Calculated properties

At the r2SCAN level, NbTi2V(010) (Imm2) shows a surface energy σ of 2.04 J m⁻².